Computed values

O8 Sr3 Ta2 (001) surface (space group C2/c), top layer a half-occupied layer of Sr, then O, from the bulk band edges | HSE06 hybrid DFT | VBM depth below vacuum: 6.27 eV
C<sub>20</sub>H<sub>14</sub>O<sub>2</sub> (space group P-1), substitutional Cl on the O site | r2SCAN+rVV10 with HSE06 band edges (remark: further charges may be stable) | number of unpaired spins in charge state +1: 0.00 | number of unpaired spins in charge state 0: 1
Ba5 Nb2 O10 (010) surface (space group Cmc2<sub>1</sub>), top layer O, then 2 Ba and O | r2SCAN meta-GGA | outward relaxation of surface O atoms relative to the slab center: -0.03 Å
CaZr(SO4)3 (space group R3c), Ca vacancy, in the growth that favours it most | r2SCAN with HSE06 band edges | formation energy with the Fermi level at midgap: 1.90 eV
Ga3 Zr5 (0001) surface (space group P6<sub>3</sub>/mcm), top layer 2 Zr, then Zr<sub>3</sub>Ga<sub>3</sub> | r2SCAN meta-GGA | electron work function: 3.01 eV
hP12-WB2 (space group P63/mmc), (10-10) surface, ending in half a plane of B over W2B3 | r2SCAN meta-GGA | outward relaxation of surface B atoms relative to the slab center: -0.12 Å
rutile GeO2 (space group P42/mnm), As on Ge's site next to N on O's site | r2SCAN meta-GGA (remark: As_Ge–N_O(+6) may not be converged; the host may rearrange around As_Ge–N_O(+6)) | metastable (+5/+6) CTL above the VBM: -0.74 eV
Ge1 In2 S4 (100) surface (space group C2/m), top layer a half-occupied layer of Ge, then S | r2SCAN meta-GGA | γ<sub>surf</sub>: 0.10 J/m^2
Ca6 In2 O1 (110) surface (space group Fm-3m), top layer 2 Ca, then Ca<sub>2</sub>In<sub>2</sub>O | r2SCAN meta-GGA | γ<sub>surf</sub>: 0.86 J/m^2
Ag2 Be1 S4 Sn1 (100) surface (space group I-4), top layer S, then S, from the bulk band edges | HSE06 hybrid DFT | CBM depth below vacuum: 5.19 eV
skutterudite Rh<sub>2</sub>Ge<sub>3</sub>Se<sub>3</sub> (11-20) surface, top layer Ge<sub>2</sub>Se<sub>2</sub>, then Rh<sub>4</sub>Ge<sub>2</sub>Se<sub>2</sub>, from the bulk band edges | r2SCAN meta-GGA | VBM depth below vacuum: 4.81 eV
Bi3 Ga1 S6 (space group Cmc2<sub>1</sub>), Bi-on-Ga antisite defect | HSE06 hybrid DFT (remark: further charges may be stable) | (0/+2) CTL above the VBM: 0.64 eV | (0/+2) CTL below the CBM: 1.50 eV
Sr2RhO4 (space group I41/acd), dilute Si solute | r2SCAN meta-GGA (remark: it replaces Rh) | enthalpy of dissolution per solute atom at saturation: 1.92 eV | solute relaxation volume: -11.6 Å³ per solute atom
Mg2NF (space group I41/amd), self-trapped electron | r2SCAN meta-GGA (remark: no self-trapped carrier was found) | trapping energy: 0.00 eV
Al1 Ge1 Pd5 (112) surface (space group P4/mmm), top layer 2 Pd, then PdAlGe | r2SCAN meta-GGA | electron work function: 4.77 eV
Ho1 K1 O12 P4 (110) surface (space group C2/c), top layer O, then Ho, from the bulk band edges | HSE06 hybrid DFT (remark: 4f levels left out) | CBM depth below vacuum: 0.76 eV